First-principles data

Calculations on LiFe2Br6 in Pnnm with a test of r2SCAN+U+rVV10's magnetic order (no splitting calculated) yield a HSE06 mean altermagnetic band splitting of 0.000 eV.

Calculations on triclinic Cu5O2(AsO4)2 in No. 2 with a test of r2SCAN's magnetic order (no splitting calculated) yield a HSE06 mean altermagnetic band splitting of 0.000 eV.

With a test of r2SCAN's magnetic order (no splitting calculated), we obtain for elpasolite Rb2NaCuF6 a HSE06 mean altermagnetic band splitting of 0.000 eV.

Calculations on tetragonal LiNiO2 in No. 141 with a study of an altermagnet's splitting in HSE06 (with r2SCAN+U+rVV10's k-mesh correction) (remark: from a coarse k-mesh) yield a HSE06 mean altermagnetic band splitting of 0.022 eV.

Calculations on monoclinic NiGaVO5 in No. 15 with a study of an altermagnet's splitting in HSE06 (with r2SCAN+U's k-mesh correction) (remark: from a coarse k-mesh) yield a HSE06 mean altermagnetic band splitting of 0.037 eV.

Calculations on KVBr3 in P63/mmc with a test of r2SCAN+U+rVV10's magnetic order (no splitting calculated) yield a HSE06 mean altermagnetic band splitting of 0.000 eV.

Calculations on tetragonal FeOsO4 in No. 109 with a study of an altermagnet's splitting in HSE06 (with r2SCAN+U's k-mesh correction) (remark: from a coarse k-mesh) yield a HSE06 mean altermagnetic band splitting of 0.167 eV.

Calculations on monoclinic MgMnO2 in No. 15 with a study of an altermagnet's splitting in HSE06 (with r2SCAN+U's k-mesh correction) (remark: from a coarse k-mesh) yield a HSE06 mean altermagnetic band splitting of 0.052 eV.

Calculations on tetragonal Ca2CuFeO3S in No. 129 with a test of r2SCAN's magnetic order (no splitting calculated) yield a HSE06 mean altermagnetic band splitting of 0.000 eV.

With a study of an altermagnet's splitting in HSE06 (with r2SCAN+U+rVV10's k-mesh correction), we obtain for MnI2 in Pnma a HSE06 mean altermagnetic band splitting of 0.018 eV.

Calculations on K3CuF6 in P21/c with a test of r2SCAN's magnetic order (no splitting calculated) yield a HSE06 mean altermagnetic band splitting of 0.000 eV.

Calculations on tetragonal CsMo2I2Br5 in No. 141 with a study of an altermagnet's splitting in HSE06 (with r2SCAN+U+rVV10's k-mesh correction) yield a HSE06 mean altermagnetic band splitting of 0.046 eV.

With a test of r2SCAN's magnetic order (no splitting calculated), we obtain for cubic KMnH3 in No. 221 a HSE06 mean altermagnetic band splitting of 0.000 eV.

Calculations on rhombohedral Li2MnTeSe in No. 160 with a test of r2SCAN's magnetic order (no splitting calculated) yield a HSE06 mean altermagnetic band splitting of 0.000 eV.

Calculations on CdCrF5 in C2/c with a test of r2SCAN+U's magnetic order (no splitting calculated) yield a HSE06 mean altermagnetic band splitting of 0.000 eV.

Calculations on orthorhombic Mn2SnSe4 in No. 65 with a study of an altermagnet's splitting in HSE06 (with r2SCAN's k-mesh correction) yield a HSE06 mean altermagnetic band splitting of 0.075 eV.